When Y4AsTe3 in Cmmm is calculated with r2SCAN+rVV10, the mean Bader atomic volume of yttrium is 16.8 Å^3, the mean Bader atomic volume of arsenic is 34.6 Å^3 and the mean Bader atomic volume of tellurium is 40.5 Å^3.
We ran r²SCAN on the magnesium manganese gallium carbide MgMn4GaC2 in P-6m2 (remark: metallic, and in good metals electrons carry most of the heat) and found that its K/G is 1.45, its longitudinal speed of sound is 6.50 km/s, its v_t is 3.89 km/s, its Debye sound velocity v_D is 4.31 km/s, its T_D is 559 K and its amorphous limit of the lattice thermal conductivity is 1.5 W m-1 K-1.
When the 119Sn Mössbauer spectrum of intermetallic Au4InSn3 in P2/c is calculated with r²SCAN, the average isomer shift relative to CaSnO3 or SnO2 is 2.41 mm/s.
We ran r²SCAN on the calcium iron cobalt carbide CaFeCoC2 in I-4m2 and found that its real part of the dielectric function at 633 nm is 4.5 and its imaginary part of the dielectric function at 633 nm is 15.
When the gadolinium plutonium oxide Gd2PuO6 in Immm is calculated with r2SCAN+U, the magnetisation μ_0M is 1.61 T.
We ran r²SCAN on Sr2CuSi3 in Fmmm and found that its compression modulus is 67 GPa.
We ran r2SCAN+rVV10 on Fr2NpS3 in C2/c and found that its DOS effective mass m_d* of the conduction band is 11 m₀, its conduction band effective density of states N_c at room temperature is 9.4e+20 per cm³, its CB1–CB2 separation within the CBM spin channel is 0.00 eV, its separation between the spin-up and spin-down conduction band minima is 1.05 eV, its hole effective mass is 2.9 m₀ and its valence-band density-of-states effective mass is 5.0 m₀.
We ran r²SCAN on Ti5Ge3C in P63/mcm and found that its average interband ε₂ between 800 and 2500 nm is 28.
We ran r²SCAN on SrAgGa3 in I4mm and found that its average Bader charge of Sr is 1.39 e, its average Bader charge of Ag is -0.73 e and its average Bader charge of Ga is -0.22 e.
When the rubidium palladium hydride Rb2PdH4 in P4_2/mnm is calculated with HSE, the calculated band gap is 4.3 eV.
When the hafnium palladium nitride Hf4PdN2 in Cmcm is calculated with r²SCAN, the resistivity × MFP, worst axis is 40.5 ×10⁻¹⁶ Ω m².
We ran r²SCAN on La2RhIrB2N2 in P-4m2 and found that its absorption cross section per particle volume (C_abs/V) for a small sphere immersed in water, 400 to 700 nm is 13 μm²/μm³ and its absorption cross section per particle volume (C_abs/V) for a small sphere immersed in water, 700 to 1350 nm is 6.6 μm²/μm³.
We ran r2SCAN+U on CoGeO3 in R-3 and found that its number of 2p electrons per oxygen atom in filled states is 5.1 and its centre of gravity of the occupied O 2p states with respect to the top of the valence band is -3.45 eV.
We ran r²SCAN on intermetallic Ta6NbRu3 in P2_1/m and found that its average Bader charge of Ta is 0.60 e, its average Bader charge of Nb is 0.20 e and its average Bader charge of Ru is -1.26 e.
When intermetallic LaAg3Au in I4mm is calculated with r²SCAN, the V_zz at the La nucleus is 3.77 ×10²¹ V/m², the La quadrupolar asymmetry parameter η_Q is 0.00, the unsigned quadrupole coupling constant (QCC) of La is 18.8 MHz and the highest-frequency La NQR line is 4.03 MHz.
We ran r²SCAN on EuBiO5N in Cm and found that its on-site magnetic moment m_Eu is 6.49 μ_B.
When La2CuNpS5 in Cmc21 is calculated with HSE, the calculated energy gap for one spin direction is 0.60 eV.
When intermetallic Ti4WAl3 in P4/mmm is calculated with r²SCAN, the mean Bader atomic volume of titanium is 11.7 Å^3, the mean Bader atomic volume of tungsten is 25.7 Å^3 and the mean Bader atomic volume of aluminum is 18.3 Å^3.
We ran r²SCAN on Ac2AgIn3 in Cm and found that its λ_dip (reflectance) is 650 nm and its R at the reflectance dip is 53 %.
When the calcium iron oxide Ca2Fe22O33 in P1 is calculated with r2SCAN+U, the K/G is 2.48, the longitudinal speed of sound is 7.35 km/s, the v_t is 3.76 km/s, the Debye sound velocity v_D is 4.22 km/s, the T_D is 563 K and the amorphous limit of the lattice thermal conductivity is 1.7 W m-1 K-1.
When intermetallic Mg5PdSn in P4/mmm is calculated with r²SCAN, the Mg–Sn nearest-neighbor distance is 2.90 Å, the nearest-neighbour spacing d(Mg–Mg) is 2.91 Å and the Mg–Pd nearest-neighbor distance is 2.91 Å.
We ran r²SCAN on the calcium lanthanum sulfide CaLa2S4 in I-42d and found that its DOS effective mass m_d* of the conduction band is 0.78 m₀, its conduction band effective density of states N_c at room temperature is 1.7e+19 per cm³, its E_CB2 − E_CB1 is 0.03 eV, its hole effective mass is 1.0 m₀, its valence-band density-of-states effective mass is 2.0 m₀ and its effective density of states for holes at room temperature is 7e+19 per cm³.
When Lu5Os2O12 in C2/m is calculated with r²SCAN, the CBM effective mass is 9.10 m₀.
We ran r2SCAN+rVV10 on the rubidium potassium thallium bromide Rb4KTl3Br8 in R-3m and found that its number of 6p electrons per thallium atom in filled states is 0.8, its number of 4p electrons per bromine atom in filled states is 5.6 and its centre of gravity of the occupied Br 4p states with respect to the top of the valence band is -1.19 eV.
When B5H9 in I4mm is calculated with r2SCAN with spin–orbit coupling, the r2SCAN+SOC band gap is 5.92 eV.
When Co3GaAl2 in P4/mmm is calculated with r²SCAN, the Co 3d partial density of states at the Fermi level per eV per Co atom is 0.28, the Ga 4s partial density of states at the Fermi level per eV per Ga atom is 0.005, the Ga 4p partial density of states at the Fermi level per eV per Ga atom is 0.080 and the Al 3p partial density of states at the Fermi level per eV per Al atom is 0.080.
When intermetallic MgAl in Pmma is calculated with r²SCAN, the width of the energy range where the principal components of Re ε differ in sign is 0.00 eV and the average interband ε₂ between 800 and 2500 nm is 55.
When the yttrium indium aluminum sulfide YIn2AlS6 in C2/c is calculated with r2SCAN+rVV10, the V_zz at the Y nucleus is -5.47 ×10²¹ V/m², the Y quadrupolar asymmetry parameter η_Q is 0.70, the V_zz at the In nucleus is -10.2 ×10²¹ V/m², the In quadrupolar asymmetry parameter η_Q is 0.44, the unsigned quadrupole coupling constant (QCC) of In is 191 MHz and the highest-frequency In NQR line is 31.4 MHz.
We ran r2SCAN+U on Ca2Fe2O7 in Imma and found that its mean atomic volume is 11 Å^3/atom.
When orthorhombic Mn2B in Fddd is calculated with r²SCAN, the average Bader charge of Mn is 0.42 e and the average Bader charge of B is -0.83 e.
When intermetallic ScRuGa5 in P4/mmm is calculated with r²SCAN, the compression modulus is 104 GPa.
When the cadmium manganese oxide CdMnO3 in R-3 is calculated with r2SCAN+U, the net magnetic moment μ is 0.6 μB per atom.